Formula & Symmetry & System & Theory & Remark & E$_{form}$ [eV] \\
\hline
ordered Ga$_{0.375}$Al$_{0.625}$P$_{0.25}$As$_{0.75}$ & R3m & neutral Ga-site vacancy ($\mathrm{V_{Ga}}$) (site 1 of 3), 48 atoms per supercell, pure elements as reference & r²SCAN+D3(BJ)-ATM & doubtful & 3.95 \\
GaGeSb & R$\bar{3}$m & neutral interstitial H atom ($\mathrm{H_{i}}$), 24 atoms per supercell, pure elements as reference & r2SCAN & - & 1.23 \\
V6IrAu & Pm-3 & neutral Ir-on-Au antisite, 32-atom cell, from the pure elements & LDA & doubtful: it includes the strain energy of another functional's geometry & -1.54 \\
Ba$_{2}$Au$_{3}$Sn$_{4}$Ge & P$\bar{4}$m2 & neutral Sn-site vacancy ($\mathrm{V_{Sn}}$) (site 2 of 3), 30 atoms per supercell, pure elements as reference & r²SCAN+D3(BJ)+SOC & doubtful: it includes the strain energy of another functional's geometry & 1.19 \\
Y$_{2}$PdAuAl$_{4}$ & Amm2 & neutral Y-site vacancy ($\mathrm{V_{Y}}$) (next to 10 Al, 2 Au, 3 Pd and 2 Y), 32 atoms per supercell, pure elements as reference & PET-OMat-S (machine-learned potential) & - & 2.78 \\
ordered In$_{0.5}$Ga$_{0.5}$S$_{0.25}$Se$_{0.75}$ & P3m1 & neutral S interstitial ($\mathrm{S_{i}}$), 48 atoms per supercell, pure elements as reference & rVV10 & - & 1.04 \\
V$_{12}$RuGe$_{3}$ & Pmmm & neutral Ge on the vanadium site ($\mathrm{Ge_{V}}$) (site 1 of 5), 32 atoms per supercell, pure elements as reference & r2SCAN & - & 0.37 \\
Au3Cu5Sn8 & P-3m1 & neutral Sn vacancy (site 4 of 4), 48-atom cell, from the pure elements & PBEsol & - & 1.53 \\
La$_{2}$AgAl$_{7}$ & P$\bar{4}$m2 & neutral Al-site vacancy ($\mathrm{V_{Al}}$) (site 3 of 5), 40 atoms per supercell, pure elements as reference & AM05 & doubtful: it includes the strain energy of another functional's geometry & 0.91 \\
Sc2ZnO4 & R3m & neutral Sc vacancy (6-fold site), 28-atom cell, from the pure elements & r2SCAN & - & 13.54 \\
MgRh4Zn2Ge & P4/mmm & neutral Ge vacancy, 32-atom cell, from the pure elements & GAM & doubtful: it includes the strain energy of another functional's geometry & 5.01 \\
NbMoCr$_{4}$ & F$\bar{4}$3m & neutral Mo on the Cr site ($\mathrm{Mo_{Cr}}$), 24 atoms per supercell, pure elements as reference & PBEsol & - & 0.52 \\
La$_{2}$IrAgZn & P$\bar{1}$ & neutral Ag on the Ir site ($\mathrm{Ag_{Ir}}$), 30 atoms per supercell, pure elements as reference & BEEF-vdW & doubtful: it includes the strain energy of another functional's geometry & 1.38 \\
Ba2Pt6AlP & R-3m & neutral Al-on-Pt antisite, 30-atom cell, from the pure elements & PBEsol & - & 0.21 \\
Sc$_{2}$Hf$_{3}$NbN$_{6}$ & C2/m & neutral Sc on the Hf site ($\mathrm{Sc_{Hf}}$) (site 2 of 2), 36 atoms per supercell, pure elements as reference & HSE06 & doubtful: it includes the strain energy of another functional's geometry & -0.69 \\
LaYAl2 & Fm-3m & neutral B interstitial, 32-atom cell, from the pure elements & HSE06 & doubtful: it includes the strain energy of another functional's geometry & 1.01 \\
MgRh$_{4}$Al$_{3}$ & P4/mmm & neutral Mg-site vacancy ($\mathrm{V_{Mg}}$), 32 atoms per supercell, pure elements as reference & PET-OMAD-S (machine-learned potential) & - & 2.35 \\
VRu$_{4}$Ge$_{3}$ & I4/mmm & neutral vanadium on the Ru site, 32 atoms per supercell, pure elements as reference & PET-OMat-S (machine-learned potential) & - & 0.01 \\
Mg$_{4}$RhCu$_{3}$ & P4/mmm & neutral interstitial H atom ($\mathrm{H_{i}}$), 32 atoms per supercell, pure elements as reference & HSE06 & doubtful: it includes the strain energy of another functional's geometry & -0.03 \\
double perovskite Ba$_{2}$LiOsO$_{6}$ & - & neutral Li-site vacancy ($\mathrm{V_{Li}}$), 40 atoms per supercell, pure elements as reference & r2SCAN & doubtful: two programs disagree under PBEsol & 3.84 \\
BaAg3Te3 & R-3 & neutral Ba vacancy, 28-atom cell, from the pure elements & vdW-DF2 & doubtful: it includes the strain energy of another functional's geometry & 4.43 \\
YTi$_{2}$Fe$_{9}$ & R$\bar{3}$m & neutral Fe-site vacancy ($\mathrm{V_{Fe}}$) (12-fold site), 36 atoms per supercell, pure elements as reference & r2SCAN & doubtful: a label or description may not fit the structure that was computed & 1.78 \\
Fe6AlGe & P-6m2 & neutral Ge-on-Fe antisite (site 2 of 2), 24-atom cell, from the pure elements & vdW-DF-cx & doubtful: it includes the strain energy of another functional's geometry & 0.61 \\
ordered In$_{0.875}$Al$_{0.125}$Sb & Amm2 & neutral Al interstitial ($\mathrm{Al_{i}}$), 32 atoms per supercell, pure elements as reference & LDA & doubtful: it includes the strain energy of another functional's geometry & 1.57 \\